[DFT-r2SCAN] V₆IrAl in Amm2: formation energy = -0.34 eV/atom
[DFT-r2SCAN] CaPdZn in C2/m: formation energy = -0.60 eV/atom
[DFT-r2SCAN] KLiZnSe2 in I-4m2: formation energy = -1.25 eV/atom
[DFT-r2SCAN] HfRh₆Ga in P4/mmm: formation energy = -0.54 eV/atom